Crystal, System, Theory, Remark, Intrinsic-atomic-orbital (IAO) charge of Hf (ground state) [e]
HfO2/SiO2/(001) Si heterostructure, Hf atom (bonded to 7 O at 2.07 to 2.30 Å; 4.0 Å into the amorphous HfO2 from the SiO2/HfO2 interface nearest the channel's upper face) in a stack, HSE06, one small model of the interface, 1.55